| Formula | System | Method | Result |
|---|---|---|---|
| (Lu, Nb) co-doped monoclinic HfO2 (P21/c) with 3.12% Lu and 3.12% Nb on the cation sites | no applied stress, one SQS realization with cell contents Hf30LuNbO64 | r2SCAN+rVV10 | Born effective charge Z* of Lu (average) 3.85 e; Born effective charge Z* of Hf (average) 5.15 e; Born effective charge Z* of Nb (average) 6.12 e; Born effective charge Z* of O (average) -2.57 e |
| polar orthorhombic (Pca21) ZrO2 with Lu on 6.25% of the cation sites and compensating vacancies on 1.56% of the O sites | (111) thin film under -2% biaxial strain, one quasirandom Zr30Lu2O63 supercell | r2SCAN+rVV10 | Born effective charge Z* of Lu (average) 3.88 e; Born effective charge Z* of Zr (average) 5.34 e; Born effective charge Z* of O (average) -2.67 e |
| monoclinic (P21/c) HfO2 with Lu on 12.5% of the cation sites and Ta on 12.5% of the cation sites | stress-free, one quasi-random Hf24Lu4Ta4O64 cell | r2SCAN+rVV10 | Born effective charge Z* of Lu (average) 3.84 e; Born effective charge Z* of Hf (average) 5.17 e; Born effective charge Z* of Ta (average) 6.20 e; Born effective charge Z* of O (average) -2.57 e |
| (Lu, Nb) co-doped monoclinic HfO2 (P21/c) with 12.5% Lu and 12.5% Nb on the cation sites | no applied stress, one SQS realization with cell contents Hf24Lu4Nb4O64 | r2SCAN+rVV10 | Born effective charge Z* of Lu (average) 3.84 e; Born effective charge Z* of Hf (average) 5.20 e; Born effective charge Z* of Nb (average) 6.19 e; Born effective charge Z* of O (average) -2.58 e |
| (Lu, Ta) co-doped monoclinic Hf0.5Zr0.5O2 (P21/c) with 12.5% Lu and 12.5% Ta on the cation sites | no applied stress, one SQS realization with cell contents Hf12Zr12Lu4Ta4O64 | r2SCAN+rVV10 | Born effective charge Z* of Lu (average) 3.85 e; Born effective charge Z* of Hf (average) 5.21 e; Born effective charge Z* of Zr (average) 5.27 e; Born effective charge Z* of Ta (average) 6.25 e; Born effective charge Z* of O (average) -2.60 e |
| tetragonal (P42/nmc) phase of Hf0.5Zr0.5O2 doped with Lu on 12.5% of cation sites, with 3.12% of the O sites vacant for charge compensation | no applied stress, one SQS realization with cell contents Hf14Zr14Lu4O62 | r2SCAN+rVV10 | Born effective charge Z* of Lu (average) 3.92 e; Born effective charge Z* of Hf (average) 5.24 e; Born effective charge Z* of Zr (average) 5.37 e; Born effective charge Z* of O (average) -2.65 e |